Calculated properties

[r2SCAN+rVV10] TiN(111) surface with a full O monolayer at bulk-continuation N sites, one in three O present as O-H, full inhibitor layer of trimethoxy(propyl)silane (bound by Si(nPr)(OMe)3 + H* → SiC5H13O2* + CH4O), 1.62 nm² periodic slab, molecular surface concentration 1.8 nm⁻² (remark: this method missed its lab check on layers' densities and losses): mean ΔE_r per molecule = -0.84 eV, reaction energy for returning the most weakly bound molecule to the layer = -0.73 eV
[HSE06-D3(BJ)//r2SCAN+rVV10] a-HfO2 (6.7 OH/nm²), full inhibitor layer of isopropanol (bound by iPrOH + OH* → C3H7O* + H2O), 1.19 nm² periodic slab, molecular surface concentration 5.0 nm⁻² (remark: r2SCAN+rVV10 missed its lab check on layers' densities and losses; one patch of a glass that a learned potential made; the full layer is unfavourable at 200 °C and 100 Pa): mean ΔE_r per molecule = -0.09 eV, reaction energy for returning the most weakly bound molecule to the layer = 0.27 eV
[r2SCAN+rVV10] clean (110) surface of tungsten, full inhibitor layer of butylsilane (bound by SiH3(nBu) → SiC4H11* + ½ H2), 1.48 nm² periodic slab, molecular surface concentration 4.7 nm⁻² (remark: this method missed its lab check on layers' densities and losses; a denser layer of further products may form): mean ΔE_r per molecule = -2.98 eV, reaction energy for returning the most weakly bound molecule to the layer = -2.85 eV
[optB88-vdW//r2SCAN+rVV10] a-SiO2 (4.1 OH/nm²), full inhibitor layer of (3-aminopropyl)triethoxysilane (bound by APTES + H* → SiC7H18NO2* + C2H6O), 1.45 nm² periodic slab, molecular surface concentration 1.4 nm⁻² (remark: r2SCAN+rVV10 missed its lab check on layers' densities and losses; one patch of a glass that a learned potential made; the slab has a lower form): mean ΔE_r per molecule = -1.58 eV, reaction energy for returning the most weakly bound molecule to the layer = -1.60 eV
[HSE06-D3(BJ)//r2SCAN+rVV10] Cu2O(100) slab with 5.6 bridge-bonded OH per nm² (native Cu oxide model), full inhibitor layer of acetic acid (bound by AcOH + OH* → C2H3O2* + H2O), 1.43 nm² periodic slab, molecular surface concentration 5.6 nm⁻² (remark: r2SCAN+rVV10 missed its lab check on layers' densities and losses): mean ΔE_r per molecule = -0.22 eV, reaction energy for returning the most weakly bound molecule to the layer = -0.07 eV
[r2SCAN+rVV10] a-Al2O3 (7.2 OH/nm²), full inhibitor layer of hexafluoroacetylacetone (enol) (bound by Hhfac + OH* → C5HO2F6* + H2O), 1.11 nm² periodic slab, molecular surface concentration 2.7 nm⁻² (remark: this method missed its lab check on layers' densities and losses; one patch of a glass that a learned potential made; the slab has a lower form): mean ΔE_r per molecule = -0.64 eV, reaction energy for returning the most weakly bound molecule to the layer = 0.00 eV
[optB88-vdW//r2SCAN+rVV10] clean (110) surface of molybdenum, full inhibitor layer of butyl(dimethylamino)dimethylsilane (bound by SiMe2(nBu)(NMe2) → SiC8H20N* + ½ H2), 1.54 nm² periodic slab, molecular surface concentration 2.0 nm⁻² (remark: r2SCAN+rVV10 missed its lab check on layers' densities and losses): mean ΔE_r per molecule = -1.43 eV, reaction energy for returning the most weakly bound molecule to the layer = -0.95 eV
[r2SCAN+rVV10] clean (111) surface of platinum, full inhibitor layer of aniline (bound by aniline → aniline*), 1.67 nm² periodic slab, molecular surface concentration 1.8 nm⁻² (remark: this method missed its lab check on layers' densities and losses): mean ΔE_r per molecule = -2.40 eV, reaction energy for returning the most weakly bound molecule to the layer = -1.92 eV